Al$_4$CO$_4$ (Cmc2$_1$), substitutional Nb impurity at the Al site (site 3 of 3), 6.25% Nb by TM => computed widest DOS gap near the Fermi level E$_F$ 2.070 eV, computed E$_{gap}$ (HOMO-LUMO) 0.485 eV
enargite-type Cu$_3$PS$_4$ by HSE06 => computed widest DOS gap near the Fermi level E$_F$ 2.329 eV, computed E$_{gap}$ (HOMO-LUMO) 2.329 eV